First-principles data

Within LAK on r2SCAN geometries, an H atom (neighbours In at 1.91 Å (which has 5 O), In at 2.02 Å (5 O), Zn at 2.18 Å (4 O); nearest O at 2.42 and 2.54 Å) at interstitial H (charge -1; as H on metal; nearest metals In at 1.9 Å, In at 2.0 Å, Zn at 2.2 Å, Ga at 3.2 Å and Zn at 3.3 Å) in amorphous InGaZnO4 of low density (5.53 g/cm³) (remark: such values missed their lab check, which had only other elements; a learned potential made the glass; usually not the lowest form at this charge; the sign means little, as η is near 1) is found to have a quadrupolar coupling C_Q(²H) of 0.034 MHz and an asymmetry parameter of the nuclear quadrupole interaction of 0.91.